Calculated properties

Crystal & Symmetry & System & Functional & Remark & Result \\
\hline
NiCaO3 (11-20) & R-3c & 10.6 Å slab & r²SCAN+rVV10 & doubtful: it includes the strain energy of another functional's geometry & surface energy γ 1.38 J/m^2 \\
Al2AgTi (110) & P4mm & 10.5 Å slab & rev-vdW-DF2 & - & electronic DOS in a window of about ±0.2 eV centered on the Fermi energy 0.643 states/eV per atom \\